crystal, space group, theory, remark, E_f [eV/atom]
F6Li2NaZn, I4/m, PET-MAD-S 1.6 (machine-learned potential), -, -2.50
C6Hf2Ta3W, P-3m1, HSE, doubtful: it includes the strain energy of another functional's geometry, -0.70
InZr6Al, P4/mmm, GGA-PBEsol, -, -0.31
BC3Ti3, P4/mmm, MS-B86bl, -, -0.76
BaO9Sn2Sr2Ti, P3m1, HSE, -, -2.58
In4P5Y, I-4m2, PET-OMat-S (machine-learned potential), -, -0.38
AuTi2W, Ama2, GGA-PBEsol, -, -0.23
H6Mg2Sr, P4/mmm, GGA-PBEsol, -, -0.36